crystal; system; functional; remark; binding energy to a neighbouring Ni vacancy (positive if they attract) [eV]; barrier to hop into a neighbouring Ni vacancy [eV]
amorphous Ni50Zr50 with one Ni atom replaced by Zn; mean over sites; PBEsol on r²SCAN geometries; "not checked against measurements; a learned potential made the glass; only 1 site gave a value; sites were chosen for an easy hop of the host's atom"; -0.03; 0.52